First-principles data

wurtzite GaN [P63mc], Cd on Ga's site next to interstitial F, charge -1, spin 1/2, about C1 symmetry, nucleus: Ga with 4 N at 1.94 to 1.96 Å, 1.96 Å from the atom with the most spin / DD-PBE0 on HSE06 geometries (remark: the isotropic part lacks core polarization) / isotropic hyperfine parameter a(⁶⁹Ga) -83.2 MHz / axial hyperfine coupling constant b of ⁶⁹Ga (with A∥ = a + 2b) -1.78 MHz